Calculated properties

r2SCAN meta-GGA predicts that MgAg₅ (P6̄2m) has a DOS within ~0.2 eV of EF of 0.271 states/eV per atom, a Drude plasma energy ħω_p averaged over directions of 8.164 eV, an intraband plasma frequency ωp (E ∥ ab) of 8.029 eV, an unscreened plasma frequency along c of 8.426 eV, a ρ0λ averaged over transport directions of 9.793 10⁻¹⁶ Ω m² and a ρλ perpendicular to the c-axis of 9.862 10⁻¹⁶ Ω m². DFT-LDA gives NbAuLi (Cmme) a DOS within ~0.2 eV of EF of 0.475 states/eV per atom. DFT-LDA gives HfNbBN (R3m) a DOS within ~0.2 eV of EF of 0.371 states/eV per atom, a Fermi velocity averaged over the Fermi surface of 5.445 10⁵ m/s, a Drude plasma energy ħω_p averaged over directions of 5.252 eV, an intraband plasma frequency ωp (E ∥ ab) of 5.193 eV, an unscreened plasma frequency along c of 5.370 eV and a ρ0λ averaged over transport directions of 10.43 10⁻¹⁶ Ω m². DFT (PBEsol) gives InSn (P4/mmm) a DOS within ~0.2 eV of EF of 0.501 states/eV per atom and a Fermi velocity averaged over the Fermi surface of 11.55 10⁵ m/s. HSE06 hybrid DFT gives Ca₂HgNSb (P4/mmm) a DOS within ~0.2 eV of EF of 0.174 states/eV per atom, a VRH shear modulus G of 36.77 GPa, a polycrystalline Young's modulus (Hill) of 92.87 GPa, a stiffness matrix element C11 of 114.3 GPa, a stiffness matrix element C12 of 24.11 GPa and a stiffness matrix element C13 of 51.69 GPa. LDA+SOC predicts that Zr₂PdSb₃ (P4̄m2) (+1.5% biaxial strain in the (001) plane) has a DOS within ~0.2 eV of EF of 0.546 states/eV per atom. HSE06 hybrid DFT predicts that V₃Rh₂Pt (P4/mmm) has a DOS within ~0.2 eV of EF of 0.707 states/eV per atom, a VRH shear modulus G of 103.8 GPa, a polycrystalline Young's modulus (Hill) of 276.0 GPa, a stiffness matrix element C11 of 502.8 GPa, a stiffness matrix element C12 of 130.0 GPa and a stiffness matrix element C13 of 179.6 GPa. rVV10+SOC gives CrGa₂O₄ (P3̄m1) a DOS within ~0.2 eV of EF of 0.330 states/eV per atom, a largest single-site spin moment (m_max) of 3.141 Bohr magnetons and a largest orbital moment magnitude on any atom of 0.033 Bohr magnetons. r2SCAN meta-GGA gives ZrOsSn (P6̄2m) a DOS within ~0.2 eV of EF of 0.376 states/eV per atom. HSE06 hybrid DFT gives TiGe (P63/mmc) a DOS within ~0.2 eV of EF of 0.288 states/eV per atom and a Fermi velocity averaged over the Fermi surface of 4.195 10⁵ m/s. r2SCAN meta-GGA gives HfZr2N2 (Immm) a DOS within ~0.2 eV of EF of 0.461 states/eV per atom, a Drude plasma energy ħω_p averaged over directions of 4.150 eV and a ρ0λ averaged over transport directions of 14.54 10⁻¹⁶ Ω m². r²SCAN+SOC gives Sn₂PbSi (P6̄m2) (-2% uniaxial strain along [0001]) (remark: doubtful) a DOS within ~0.2 eV of EF of 0.135 states/eV per atom.